Simulation summary

Task: estimate the DFT-r2SCAN result for Ba3Mg2Zn3 (Cmcm).
Answer: ΔEf -0.1 eV atom⁻¹

Task: estimate the r²SCAN+rVV10 result for NH4Zn(HPO4)(H2PO4) (#14).
Answer: ΔEf -1.5 eV atom⁻¹

Q: What does DFT-r2SCAN give for In2(TeO3)3 (#62)?
A: The ΔEf is -1.4 eV atom⁻¹.

Q: What does DFT-r2SCAN give for Hf2MnFe5B2 (P4/mbm)?
A: The ΔEf is -0.2 eV atom⁻¹.